First-principles data

HgMgSnTe4Zn (C2)
functional: PET-OMAD-S (machine-learned potential)
excess enthalpy over a mechanical mixture of I-42m MgZnHg2Te4 and I-42m MgZnSn2Te4: 7.960 meV/atom